When B-substituted siliceous LAU with 4 Ge and charge-compensating Cu is calculated with PBE-D4, the CO binding strength is 191 kJ/mol, the CO₂ binding strength is 49.8 kJ/mol, the mass density is 2.42 g/cm3 and the largest free sphere diameter is 3.4 angstrom.